Compound & Space group & Method & States at the Fermi level [per eV per atom] \\
\hline
Mg$_3$Au$_2$Ga$_3$ & Cmcm, orthorhombic & r²SCAN & 0.30 \\